Relaxed structures from a DFT study of Zr(NEtMe)4 adsorbed on bare C54-TiSi2(001)

They can include metastable forms and reference structures, such as a clean host or a free molecule. Learned potentials proposed many of the starting structures, and made any amorphous part.

A slab (64 Si and 32 Ti atoms), relaxed in rev-vdW-DF2 with the first 48 atoms held:
96
Lattice="12.6175 0 0 -1.7729 12.5619 0 0 0 30.168" pbc="T T F"
Si 4.99 0.255 5.028
Ti 2.255 0.785 5.028
Si 12.138 1.314 5.028
Si 9.5 1.826 5.028
Ti 6.765 2.355 5.028
Si 4.03 2.885 5.028
Si 1.392 3.396 5.028
Ti 11.275 3.926 5.028
Si 8.541 4.455 5.028
Si 5.902 4.967 5.028
Ti 3.168 5.496 5.028
Si 0.432 6.026 5.028
Si 10.412 6.536 5.028
Ti 7.678 7.066 5.028
Si 4.942 7.595 5.028
Si 2.305 8.107 5.028
Ti -0.43 8.636 5.028
Si 9.453 9.166 5.028
Si 6.814 9.677 5.028
Ti 4.08 10.207 5.028
Si 1.344 10.736 5.028
Si -1.293 11.247 5.028
Ti 8.59 11.777 5.028
Si 5.855 12.306 5.028
Ti 0 0 7.167
Si 9.883 0.53 7.167
Si 7.244 1.041 7.167
Ti 4.51 1.571 7.167
Si 1.775 2.1 7.167
Si 11.755 2.611 7.167
Ti 9.02 3.141 7.167
Si 6.285 3.67 7.167
Si 3.647 4.181 7.167
Ti 0.912 4.71 7.167
Si 10.795 5.24 7.167
Si 8.157 5.751 7.167
Ti 5.422 6.281 7.167
Si 2.688 6.811 7.167
Si 0.049 7.322 7.167
Ti 9.932 7.852 7.167
Si 7.197 8.381 7.167
Si 4.559 8.892 7.167
Ti 1.825 9.421 7.167
Si -0.91 9.951 7.167
Si 9.069 10.462 7.167
Ti 6.334 10.992 7.167
Si 3.6 11.521 7.167
Si 0.961 12.032 7.167
Si 0.924 1.029 9.295
Si 8.114 2.118 9.307
Si 9.924 4.2 9.288
Si 4.585 5.173 9.295
Si 1.724 5.753 9.307
Si 8.955 6.844 9.335
Si 6.383 7.327 9.338
Si 0.917 8.406 9.308
Si 10.863 8.884 9.295
Ti 8.133 9.431 9.319
Si 5.414 9.97 9.319
Si 2.742 10.453 9.348
Ti 0.017 10.988 9.314
Si 9.934 11.497 9.29
Si 7.276 12.011 9.318
Ti 4.542 12.547 9.302
Si 3.596 0.56 9.359
Ti 10.829 1.565 9.361
Si 5.451 2.538 9.354
Ti 2.715 3.175 9.388
Si -0.001 3.699 9.355
Ti 7.205 4.741 9.388
Ti 11.707 6.282 9.353
Ti 3.653 7.797 9.441
Si 3.141 5.447 11.237
Si 11.362 0.069 11.419
Ti 8.728 0.828 11.413
Ti 0.307 2.26 11.413
Si 10.35 3.117 11.415
Si 7.8 3.296 11.422
Ti 9.457 5.524 11.398
Si 5.746 6.205 11.414
Ti 1.23 7.094 11.438
Si 11.113 7.665 11.409
Si 0.587 9.631 11.433
Ti 10.47 10.193 11.417
Si 5.104 11.264 11.446
Si -0.462 12.373 11.404
Si 6.114 1.218 11.517
Si 2.989 1.778 11.482
Ti 4.999 3.7 11.537
Si -0.278 4.87 11.497
Si 8.574 8.058 11.474
Ti 5.973 8.767 11.473
Si 3.135 9.275 11.472
Si 7.749 10.797 11.457
Ti 2.33 11.845 11.494
Si 4.542 1.486 13.194

A slab (64 Si and 32 Ti atoms), relaxed in vdW-DF2 with the first 48 atoms held:
96
Lattice="12.8861 0 0 -1.8106 12.8293 0 0 0 30.81" pbc="T T F"
Si 5.096 0.261 5.135
Ti 2.303 0.802 5.135
Si 12.396 1.342 5.135
Si 9.702 1.865 5.135
Ti 6.909 2.405 5.135
Si 4.116 2.946 5.135
Si 1.421 3.468 5.135
Ti 11.515 4.009 5.135
Si 8.722 4.55 5.135
Si 6.028 5.072 5.135
Ti 3.235 5.613 5.135
Si 0.442 6.154 5.135
Si 10.634 6.676 5.135
Ti 7.841 7.217 5.135
Si 5.048 7.757 5.135
Si 2.354 8.28 5.135
Ti -0.44 8.82 5.135
Si 9.654 9.361 5.135
Si 6.959 9.883 5.135
Ti 4.166 10.424 5.135
Si 1.373 10.964 5.135
Si -1.321 11.486 5.135
Ti 8.773 12.027 5.135
Si 5.979 12.568 5.135
Ti 0 0 7.319
Si 10.093 0.541 7.319
Si 7.399 1.063 7.319
Ti 4.606 1.604 7.319
Si 1.813 2.144 7.319
Si 12.005 2.666 7.319
Ti 9.212 3.207 7.319
Si 6.419 3.749 7.319
Si 3.725 4.27 7.319
Ti 0.931 4.811 7.319
Si 11.025 5.352 7.319
Si 8.331 5.873 7.319
Ti 5.538 6.415 7.319
Si 2.745 6.956 7.319
Si 0.05 7.478 7.319
Ti 10.144 8.019 7.319
Si 7.35 8.559 7.319
Si 4.656 9.081 7.319
Ti 1.864 9.622 7.319
Si -0.929 10.163 7.319
Si 9.262 10.685 7.319
Ti 6.469 11.226 7.319
Si 3.677 11.766 7.319
Si 0.982 12.288 7.319
Si 11.136 9.04 9.406
Si 0.954 1.012 9.522
Si 8.301 2.201 9.466
Si 5.519 2.615 9.515
Si 0.006 3.839 9.548
Si 10.191 4.206 9.484
Ti 7.35 4.831 9.537
Si 4.676 5.316 9.496
Si 1.754 5.929 9.494
Ti 11.968 6.412 9.546
Si 9.12 6.953 9.533
Si 0.927 8.657 9.522
Si 5.617 10.175 9.543
Si 2.79 10.665 9.522
Ti 0.015 11.283 9.543
Si 10.259 11.636 9.454
Si 7.372 12.258 9.464
Ti 4.647 12.815 9.534
Si 3.592 0.604 9.594
Ti 11.089 1.548 9.562
Ti 2.763 3.277 9.552
Si 6.55 7.447 9.554
Ti 3.743 7.971 9.579
Ti 8.356 9.614 9.616
Ti 8.769 0.831 11.522
Si 3.125 5.571 11.456
Si 8.891 11.985 11.471
Ti 0.432 2.45 11.605
Si 10.511 3.018 11.635
Si 7.957 3.352 11.633
Ti 9.643 5.496 11.583
Ti 1.203 7.352 11.625
Ti 10.921 10.142 11.615
Si 6.186 1.415 11.679
Si 3.003 1.888 11.731
Ti 5.035 3.817 11.694
Si 5.665 6.364 11.691
Ti 6.162 8.906 11.688
Si 3.317 9.53 11.651
Si 0.848 10.023 11.729
Si 5.202 11.35 11.689
Ti 2.536 12.153 11.654
Si -1.488 12.701 11.71
Si 9.098 7.981 11.756
Si -0.429 4.953 11.894
Si 11.556 7.127 12.183
Si 8.383 9.952 12.705
Si 4.609 1.55 13.409

A slab (64 Si and 32 Ti atoms), relaxed in rev-vdW-DF2 with the first 48 atoms held:
96
Lattice="12.6175 0 0 -1.7729 12.5619 0 0 0 30.168" pbc="T T F"
Si 4.99 0.255 5.028
Ti 2.255 0.785 5.028
Si 12.138 1.314 5.028
Si 9.5 1.826 5.028
Ti 6.765 2.355 5.028
Si 4.03 2.885 5.028
Si 1.392 3.396 5.028
Ti 11.275 3.926 5.028
Si 8.541 4.455 5.028
Si 5.902 4.967 5.028
Ti 3.168 5.496 5.028
Si 0.432 6.026 5.028
Si 10.412 6.536 5.028
Ti 7.678 7.066 5.028
Si 4.942 7.595 5.028
Si 2.305 8.107 5.028
Ti -0.43 8.636 5.028
Si 9.453 9.166 5.028
Si 6.814 9.677 5.028
Ti 4.08 10.207 5.028
Si 1.344 10.736 5.028
Si -1.293 11.247 5.028
Ti 8.59 11.777 5.028
Si 5.855 12.306 5.028
Ti 0 0 7.167
Si 9.883 0.53 7.167
Si 7.244 1.041 7.167
Ti 4.51 1.571 7.167
Si 1.775 2.1 7.167
Si 11.755 2.611 7.167
Ti 9.02 3.141 7.167
Si 6.285 3.67 7.167
Si 3.647 4.181 7.167
Ti 0.912 4.71 7.167
Si 10.795 5.24 7.167
Si 8.157 5.751 7.167
Ti 5.422 6.281 7.167
Si 2.688 6.811 7.167
Si 0.049 7.322 7.167
Ti 9.932 7.852 7.167
Si 7.197 8.381 7.167
Si 4.559 8.892 7.167
Ti 1.825 9.421 7.167
Si -0.91 9.951 7.167
Si 9.069 10.462 7.167
Ti 6.334 10.992 7.167
Si 3.6 11.521 7.167
Si 0.961 12.032 7.167
Si 0.922 1.025 9.299
Si 8.111 2.103 9.298
Si 9.938 4.195 9.287
Si 4.621 5.212 9.332
Si 1.726 5.746 9.31
Ti 11.715 6.278 9.349
Si 8.98 6.845 9.301
Si 0.906 8.408 9.309
Si 10.857 8.876 9.303
Ti 8.121 9.426 9.323
Si 5.409 9.974 9.323
Si 2.732 10.464 9.348
Ti 0.01 10.987 9.314
Si 9.927 11.492 9.294
Si 7.274 12.009 9.313
Ti 4.539 12.553 9.301
Si 3.592 0.572 9.365
Ti 10.827 1.564 9.373
Si 5.435 2.56 9.358
Ti 2.704 3.174 9.38
Si -0.007 3.696 9.355
Ti 7.24 4.722 9.37
Si 6.327 7.327 9.351
Ti 3.626 7.82 9.41
Si 3.175 5.485 11.206
Si 11.357 0.058 11.425
Ti 8.71 0.812 11.411
Ti 0.302 2.253 11.418
Si 10.346 3.132 11.425
Si 7.805 3.268 11.416
Ti 9.397 5.52 11.381
Ti 1.245 7.107 11.44
Si 11.115 7.633 11.417
Si 8.583 8.033 11.435
Si 0.594 9.652 11.437
Ti 10.452 10.178 11.424
Si 5.088 11.261 11.437
Si -0.46 12.362 11.411
Si 6.088 1.252 11.494
Si 2.988 1.803 11.487
Si -0.241 4.874 11.494
Si 6.324 6.122 11.456
Ti 5.963 8.743 11.47
Si 3.148 9.281 11.466
Si 7.71 10.791 11.461
Ti 2.331 11.859 11.501
Ti 5.02 3.748 11.553
Si 4.544 1.513 13.195

A slab (64 Si and 32 Ti atoms), relaxed in vdW-DF2 with the first 48 atoms held:
96
Lattice="12.8861 0 0 -1.8106 12.8293 0 0 0 30.81" pbc="T T F"
Si 5.096 0.261 5.135
Ti 2.303 0.802 5.135
Si 12.396 1.342 5.135
Si 9.702 1.865 5.135
Ti 6.909 2.405 5.135
Si 4.116 2.946 5.135
Si 1.421 3.468 5.135
Ti 11.515 4.009 5.135
Si 8.722 4.55 5.135
Si 6.028 5.072 5.135
Ti 3.235 5.613 5.135
Si 0.442 6.154 5.135
Si 10.634 6.676 5.135
Ti 7.841 7.217 5.135
Si 5.048 7.757 5.135
Si 2.354 8.28 5.135
Ti -0.44 8.82 5.135
Si 9.654 9.361 5.135
Si 6.959 9.883 5.135
Ti 4.166 10.424 5.135
Si 1.373 10.964 5.135
Si -1.321 11.486 5.135
Ti 8.773 12.027 5.135
Si 5.979 12.568 5.135
Ti 0 0 7.319
Si 10.093 0.541 7.319
Si 7.399 1.063 7.319
Ti 4.606 1.604 7.319
Si 1.813 2.144 7.319
Si 12.005 2.666 7.319
Ti 9.212 3.207 7.319
Si 6.419 3.749 7.319
Si 3.725 4.27 7.319
Ti 0.931 4.811 7.319
Si 11.025 5.352 7.319
Si 8.331 5.873 7.319
Ti 5.538 6.415 7.319
Si 2.745 6.956 7.319
Si 0.05 7.478 7.319
Ti 10.144 8.019 7.319
Si 7.35 8.559 7.319
Si 4.656 9.081 7.319
Ti 1.864 9.622 7.319
Si -0.929 10.163 7.319
Si 9.262 10.685 7.319
Ti 6.469 11.226 7.319
Si 3.677 11.766 7.319
Si 0.982 12.288 7.319
Si 0.945 1.043 9.467
Si 8.28 2.216 9.494
Si 5.572 2.589 9.541
Si 10.147 4.265 9.46
Si 4.688 5.298 9.483
Si 1.768 5.866 9.485
Si 9.122 6.985 9.523
Si 6.499 7.442 9.537
Si 0.945 8.586 9.49
Si 11.094 9.059 9.467
Si 5.545 10.187 9.491
Si 2.787 10.651 9.548
Ti 0.017 11.215 9.525
Si 10.143 11.771 9.471
Si 7.416 12.291 9.485
Ti 4.643 12.816 9.52
Si 3.682 0.602 9.566
Ti 11.062 1.597 9.555
Ti 2.787 3.237 9.569
Si 0.03 3.784 9.557
Ti 7.353 4.848 9.559
Ti 11.963 6.406 9.579
Ti 3.726 7.973 9.623
Ti 8.31 9.639 9.568
Si 3.205 5.583 11.456
Ti 8.893 0.898 11.576
Ti 0.306 2.283 11.606
Si 10.561 3.194 11.638
Ti 9.744 5.631 11.565
Ti 1.229 7.21 11.611
Ti 6.147 8.939 11.634
Ti 10.678 10.418 11.557
Si -0.475 12.685 11.603
Si 11.626 0.038 11.684
Si 3.033 1.85 11.739
Si 7.996 3.428 11.657
Ti 5.083 3.807 11.708
Si 5.72 6.375 11.694
Si 11.284 7.9 11.656
Si 8.786 8.082 11.735
Si 3.163 9.467 11.725
Si 0.619 9.755 11.673
Si 7.839 11.197 11.674
Si 5.168 11.384 11.661
Ti 2.393 12.099 11.681
Si 6.246 1.292 11.757
Si -0.275 4.87 11.767
Si 4.636 1.533 13.431

A slab (64 Si and 32 Ti atoms), relaxed in optB88-vdW with the first 48 atoms held:
96
Lattice="12.6778 0 0 -1.7814 12.6219 0 0 0 30.312" pbc="T T F"
Si 5.014 0.257 5.052
Ti 2.265 0.789 5.052
Si 12.195 1.321 5.052
Si 9.545 1.835 5.052
Ti 6.797 2.366 5.052
Si 4.05 2.899 5.052
Si 1.398 3.412 5.052
Ti 11.329 3.945 5.052
Si 8.581 4.476 5.052
Si 5.93 4.99 5.052
Ti 3.183 5.522 5.052
Si 0.434 6.054 5.052
Si 10.462 6.568 5.052
Ti 7.714 7.1 5.052
Si 4.966 7.632 5.052
Si 2.316 8.146 5.052
Ti -0.433 8.677 5.052
Si 9.498 9.21 5.052
Si 6.847 9.723 5.052
Ti 4.099 10.256 5.052
Si 1.351 10.787 5.052
Si -1.299 11.3 5.052
Ti 8.631 11.833 5.052
Si 5.883 12.365 5.052
Ti 0 0 7.201
Si 9.93 0.532 7.201
Si 7.279 1.046 7.201
Ti 4.532 1.578 7.201
Si 1.783 2.11 7.201
Si 11.811 2.623 7.201
Ti 9.063 3.156 7.201
Si 6.315 3.688 7.201
Si 3.665 4.201 7.201
Ti 0.916 4.733 7.201
Si 10.847 5.265 7.201
Si 8.196 5.779 7.201
Ti 5.448 6.311 7.201
Si 2.701 6.843 7.201
Si 0.049 7.357 7.201
Ti 9.98 7.889 7.201
Si 7.231 8.421 7.201
Si 4.581 8.934 7.201
Ti 1.834 9.466 7.201
Si -0.914 9.999 7.201
Si 9.113 10.512 7.201
Ti 6.364 11.045 7.201
Si 3.617 11.576 7.201
Si 0.966 12.089 7.201
Si 0.93 1.032 9.329
Si 8.149 2.142 9.346
Si 9.974 4.213 9.323
Si 4.61 5.2 9.335
Si 1.734 5.774 9.347
Si 0.926 8.445 9.346
Si 10.914 8.924 9.329
Si 9.983 11.56 9.327
Si 7.302 12.081 9.347
Ti 4.561 12.609 9.346
Si 3.616 0.571 9.405
Ti 10.882 1.573 9.403
Si 5.478 2.548 9.395
Ti 2.731 3.188 9.426
Si 0.009 3.715 9.397
Ti 7.238 4.766 9.426
Ti 11.766 6.309 9.406
Si 8.995 6.869 9.37
Si 6.405 7.352 9.385
Ti 8.172 9.478 9.381
Si 5.442 10.024 9.355
Si 2.752 10.499 9.39
Ti 0.016 11.038 9.361
Ti 3.67 7.839 9.48
Si 3.162 5.48 11.28
Ti 8.766 0.849 11.441
Ti 0.307 2.262 11.45
Ti 9.529 5.543 11.428
Ti 10.514 10.245 11.437
Si -0.466 12.446 11.441
Si 11.42 0.061 11.473
Si 2.998 1.797 11.537
Si 10.4 3.136 11.459
Si 7.845 3.326 11.469
Si -0.261 4.861 11.548
Si 5.738 6.25 11.479
Ti 1.231 7.117 11.468
Si 11.145 7.729 11.456
Si 8.612 8.029 11.516
Ti 6.008 8.812 11.502
Si 3.141 9.319 11.523
Si 0.596 9.65 11.482
Si 7.757 10.912 11.489
Si 5.115 11.302 11.493
Ti 2.342 11.901 11.531
Si 6.15 1.221 11.575
Ti 5.022 3.725 11.567
Si 4.563 1.499 13.237
